First-principles data

scandium molybdenum oxide (Sc2Mo3O12) (R-3c) (window: 700 1400) was studied in r²SCAN, where its strongest Raman line between 700 and 1400 cm⁻¹ equals 824 cm⁻¹, its scattering efficiency of the strongest Raman line between 700 and 1400 cm⁻¹ equals 226.8 10⁻⁹ per cm and steradian, its scattering efficiency of all the Raman lines between 700 and 1400 cm⁻¹, longitudinal ones aside equals 638.6 10⁻⁹ per cm and steradian, its share of the strongest Raman line between 700 and 1400 cm⁻¹ in the spectrum's area equals 23 % and its highest vibration at Γ, without the longitudinal shift equals 1005 cm⁻¹.